First-principles data

PbSn2SSe2 [P-3m1], -3.6% biaxial strain in the (11-20) plane
functional: RPBE
mean atomic volume: 28 Å³/atom